* HfO2 on Al2O3 (both amorphous), Hf atom (bonded to 8 O at 2.06 to 2.54 Å; 2.7 Å from the defect's centre; 3.0 Å into the amorphous HfO2 from the interface) at interstitial H (charge +1; 1.9 Å into the amorphous HfO2 from the interface) in a stack: HSE06 (remark: one small model of the interface; includes a wider rearrangement of the stack) q_Hf (IAO, ground state) 1.53 e